First-principles data

Formula  Space group  System  Functional  Remark  Magnetic moment per atom [μ_B/atom]
MoTeS4  No. 10  (100) plane strained biaxially by +1%  rVV10  doubtful: it relaxed to a cell whose proportions differ from the given one's by over 8%  0.11
Ag3CrSe4  No. 215  -  DFT (r2SCAN)  -  0.15
PtNO2F6  No. 65  1 GPa  TM  -  0.10
MnZrBa2O6  No. 225  -  hybrid DFT (HSE06)  not the ground state  0.30